DFT results

* short-circuited SrRuO3/PbTiO3/SrRuO3 (001) capacitor with a tetragonal P4mm film and RuO2-terminated electrodes, 17 cation planes thick, ending in PbO, cubic perovskite SrRuO3 strained to fit the film, abrupt single-domain model, with Ba in place of all the outermost cations at its top interface, polarized away from the top interface, at the interface that the polarization points toward: r2SCAN+rVV10 (remark: not checked against measurements) vertical distance between the outermost film cations and the electrode's surface plane 1.76 Å, corrugation of the electrode plane nearest the film 0.10 Å, net Bader charge on the half of the electrode adjacent to the interface -2.62 e/nm², average net charge on the film's outermost oxygen atoms from Bader analysis -1.17 e, maximum protrusion of film oxygen beyond the film's outermost cations -0.27 Å
* hexagonal cobalt (P6_3/mmc, #194), cleavage fracture on a (0001) plane decorated with Be_Co substitutional defects, beryllium sheet concentration 4.78/nm², equivalent to 1 in every 4 primitive planar cells, neutral supercell, split at an interlayer distance of 1.98 Å: DFT (PBEsol) (remark: this method missed its lab check) E_seg per Be atom (bulk → relaxed cleavage surface, negative values weaken cohesion) -0.16 eV, change in relaxed work of separation ΔW_sep/W_sep,0 relative to the pure crystal -2.3 %
* diamond cubic Si (Fd-3m), Sn on Si's site next to Zn on Si's site, charge -1, spin 1/2, about C3v symmetry, nucleus: Si with 4 Si at 2.35 to 2.36 Å, 5.89 Å from the atom with the most spin, mean of 3 alike: HSE06 hybrid DFT Voronoi spin population of the atom 0.030 electrons, atomic s spin population ρs (PAW sphere) 0.002 electrons, Np↑ − Np↓ in the atom's PAW sphere 0.011 electrons, Nd↑ − Nd↓ in the atom's PAW sphere 0.001 electrons
* CO/C54-TiSi2(131) adlayer (Si/Ti-terminated substrate, axes a < b < c), simulation cell of 1.11 nm² in the surface plane: rev-vdW-DF2 (remark: not checked against measurements) average chemisorption or physisorption energy per adsorbate at 0.9 per nm², negative if bound -1.86 eV, average chemisorption or physisorption energy per adsorbate at 3.6 per nm², negative if bound -1.52 eV, average chemisorption or physisorption energy per adsorbate at 5.4 per nm², negative if bound -1.38 eV, average chemisorption or physisorption energy per adsorbate at 7.2 per nm², negative if bound -1.34 eV, average chemisorption or physisorption energy per adsorbate at 9.0 per nm², negative if bound -1.25 eV, average chemisorption or physisorption energy per adsorbate at 10.9 per nm², negative if bound -1.12 eV
* the gas-phase ion-pair formation e⁻ + La(tBu)Cl2 → La(tBu)Cl⁺ (rearranged) + Cl⁻ + e⁻: ωB97M-V//ωB97X-D3(BJ) (remark: not checked against measurements) thermodynamic threshold energy at 0 K 6.87 eV
* the gas-phase dissociation BClBr → BCl + Br: r2SCAN-D4//ωB97X-D3(BJ) (remark: not checked against measurements) bond dissociation energy at 0 K 3.16 eV
* amorphous InGaZnO4 (cooled at 270 K/ps), Ga atom (bonded to 4 O; 3.00 Å from the defect) at interstitial H (charge -1; as H on metal; nearest metals Zn at 1.6 Å, In at 2.1 Å, Ga at 2.3 Å, Ga at 2.9 Å and Ga at 3.0 Å): r2SCAN meta-GGA (remark: not checked against measurements; a learned potential made the glass; usually not the lowest form at this charge; without the cell's charged background, about 0.2 eV higher per unit of positive charge; with the core hole its sign may differ) initial-state Ga 1s core-level shift (CLS) from the mean Ga binding energy in the defect-free film 0.06 eV, defect-induced initial-state shift in the Ga 1s binding energy of the same atom -0.02 eV
* gas-phase reaction Al(acac)I2 → Al(CH3)I2 + CH3C(O)CHCO, acac: acetylacetonate: CCSD(T)//PBE0-D3(BJ) (remark: the same calculation in ωB97M-V missed its lab check on main-group barriers; the saddle lies below the separated products; a bond opens before this saddle, over an unknown barrier) activation enthalpy at 298 K (one step) 287.3 kJ/mol
* gas-phase reaction TaCl4(OiPr) → TaHCl4 + Me2CO: PBE0-D3(BJ) (remark: not checked against measurements; the saddle lies below the separated products; a structure keeps a stray imaginary mode) enthalpy of activation at 298 K (one step) 164.1 kJ/mol, entropy of activation at 298 K and 1 bar (one step) -8 J/(mol K)
* gaseous CH2CHNH2, N2 bath gas at 100 Pa, reactant at 10 Pa: unimolecular rate theory on r2SCAN-D4//PBE0-D3(BJ) (remark: the same calculation in ωB97M-V missed its lab check on main-group rates; faster routes may be missing) log10 of the upper-bound overall first-order rate of one-step unimolecular decomposition in s⁻¹ at 100 °C -32.9, log10 of the upper-bound overall first-order rate of one-step unimolecular decomposition in s⁻¹ at 200 °C -22.5, log10 of the upper-bound overall first-order rate of one-step unimolecular decomposition in s⁻¹ at 300 °C -15.7, log10 of the upper-bound overall first-order rate of one-step unimolecular decomposition in s⁻¹ at 400 °C -11.0, minimum possible temperature for the overall single-step unimolecular decomposition rate to reach 0.01 s⁻¹ 755 °C
* (0001)-oriented β-Si3N4 surface functionalized with chlorine at 6.0 atoms/nm² and NH at 6.0 groups/nm², reaction Cl* + BuSH → SBu* + HCl (BuSH = butanethiol), 1.50 nm² periodic slab, gas held at 10 Pa: transition-state theory on ωB97M-V//r2SCAN+rVV10 (remark: not checked against measurements) kB T² d ln k_des/dT for the gaseous product at 250 °C 0.13 eV, log10 of the first-order rate constant for desorption of the gaseous product in s⁻¹ at 250 °C 13.0
* a-SiCN:H with 39 at.% H (modeled as Si36N22C28H54), reaction Si-N + NH3 → Si-NH2 + H-N of one molecule with one Si-N bond, local environment of one bond selected as typical: 1.72 Å long, 3 N and 1 C on the attacked Si, 1 H and 2 Si on the outgoing N, whose other bonds lie at 118° and 128° to it: rev-vdW-DF2 on r2SCAN+rVV10 geometries (remark: not checked against measurements; the glass is a bond-switching model) ΔE(free molecule + empty glass → pre-reaction complex) 0.41 eV
* amorphous In-Ga-Zn-O (In:Ga:Zn = 3:1:2), Ga atom (neighbours O at 1.89, 1.90, 1.91 and 1.96 Å; H at 1.68 Å; nearest metal Zn at 3.04 Å; 1.68 Å from the defect) at interstitial H (charge -1; as H on metal; nearest metals Ga at 1.7 Å, In at 1.9 Å, Zn at 2.2 Å, Ga at 3.0 Å and In at 3.4 Å): r2SCAN meta-GGA (remark: such values missed their lab check; a learned potential made the glass; the structure isn't a minimum in HSE06; usually not the lowest form at this charge) ⁷¹Ga NMR quadrupolar coupling parameter C_Q 7.9 MHz, electric-field-gradient (EFG) asymmetry η 0.66
* amorphous HfO2 with 6.7 OH/nm², reaction C3H9Si* + H2O → C3H10OSi + H* at a full inhibitor layer of chlorotrimethylsilane (bound by SiMe3Cl + H* → SiC3H9* + HCl; 2.5 per nm²), 1.19 nm² periodic slab, gas held at 10 Pa: transition-state theory on r2SCAN+rVV10 (remark: this method missed its lab check on layers' densities and losses; one patch of a glass that a learned potential made; with estimated vibrations) log10(A / s⁻¹) for the reaction from the adsorbed state at 250 °C 12.4, log10(k/s⁻¹) from the adsorbed state at 250 °C -7.5
* NiSi (Pnma), free-standing 0.84 nm thick (001) film, 12 atomic layers, both faces Si-terminated and cut 0.59 Å above the next Ni layer, with 5.9 H atoms/nm² adsorbed in an ordered layer on the top face, 300 K, current along [100]: RPBE on rescaled r2SCAN geometries (remark: not checked against measurements) ballistic conductance per unit width 3.94 G₀/nm, ballistic conductance per unit cross-sectional area 0.360 ×10¹⁵ S/m², ballistic conductance per area normalized to the bulk value 0.565, conductivity ratio σ/σ_bulk assuming equal, constant relaxation times 0.232
* cubic gallium arsenide (F-43m, #216), Sb substituting for As at an intrinsic stacking fault (ISF) on (111), charge state 0: PBEsol on rescaled r2SCAN geometries (VASP) (remark: not checked against measurements) ΔE_seg (site adjacent to the fault plane, nearest position, negative = segregation favored) -0.025 eV